Simulation summary

1. NbV$_{3}$O$_{8}$ [Pmm2, no. 25]: PBEsol ΔE$_{f}$ -2.45 eV atom⁻¹